First-principles data

Y$_{2}$NbFeSi$_{2}$ [P-4m2], Ru at the Fe position, 1 in 4 / r²SCAN (remark: doubtful) / substitutional energy -0.6 eV
Sc$_{2}$Rh$_{4}$Pt$_{2}$B [I4/mmm], neutral Rh-on-Pt antisite, 36-atom cell / rev-vdW-DF2 / density of states within about 0.4 eV of the Fermi energy 0.636 states/eV per atom
CsAgAu$_{2}$Se$_{2}$ [C2/m], neutral Au-on-Ag antisite, 36-atom cell, from the pure elements / MS-PBEl (remark: doubtful: it includes the strain energy of another functional's geometry) / defect formation energy 0.1 eV
Ag$_{4}$CdGe$_{2}$S$_{7}$ [Cc], Pd at the Ag position (site 4 of 4), 1 in 8 / r²SCAN / substitutional energy 0.7 eV
LiGaO$_{2}$ [I-42d], (1 1 0) surface, 9.5 Å film / HISS / calculated VBM–CBM gap 5.3 eV; vs experiment: bulk LiGaO2 (Pna21): band gap = 5.2 eV
Ba$_{3}$Fe$_{2}$InO$_{9}$ [P-3m1] / PBEsol+U / density of states within about 0.4 eV of the Fermi energy 0.475 states/eV per atom / spin polarisation near the Fermi level 22.79 % / highest spin magnetic moment among all atomic sites 3.590 μ_B
CoCuSn$_{3}$ [P6$_{3}$mc] / MACE-MPA-0 (machine-learned potential) / Hill-averaged shear modulus G$_{H}$ 31.68 GPa / Young's modulus E in the Hill approximation 83.86 GPa / highest phonon frequency at q = 0 for the cell used in the calculation 191.3 cm⁻¹ / Cu$_{2}$Sn$_{3}$–Co$_{2}$Sn$_{3}$ mixing energy (P63/mmc endmembers as reference) -17.53 meV per atom / Hill-averaged Poisson ratio 0.324 / longitudinal sound speed in the polycrystalline material 3.896 km/s
Au8Ge [I4/mmm], (110) surface, 18.5 Å film / LDA (remark: doubtful: it includes the strain energy of another functional's geometry) / surface energy γ 1.7 J m⁻²
YZn$_{2}$Ga$_{2}$ [Fmmm] / GGA-PBEsol / calculated VBM–CBM gap 0.0 eV
RhAg7 [Fm-3m], Zn substituting for Ag (next to 12 Ag), 3.57% Zn / HSE / density of states within about 0.4 eV of the Fermi energy 0.290 states/eV per atom
CuGaBr$_{4}$ [I-4], neutral Ga vacancy defect, 30-atom cell, from the pure elements / HSE / defect formation energy 5.5 eV
Zr6C2N [P42/mnm], (001) surface, 10.0 Å film / HSE / vacuum work function 3.1 eV
RbKCdO$_{2}$ [I4mm], (1 1 0) surface, 11.3 Å film / HSE / calculated VBM–CBM gap 3.0 eV
Al$_{4}$NPAs$_{2}$ [Pmm2], C at the N position, 1 in 4 / LDA / substitutional energy 3.2 eV
Na4H4ClF7 [Cm] / GGA-PBEsol / NaHF$_{2}$–NaHCl$_{2}$ mixing energy (Pnnm endmembers as reference) 19.04 meV per atom
CaCo$_{2}$B$_{2}$N [I4/mmm], (1 0 0) surface, 6.9 Å film / GGA-PBEsol / density of states within about 0.2 eV of the Fermi energy 0.607 states/eV per atom / highest spin magnetic moment among all atomic sites 0.229 μ_B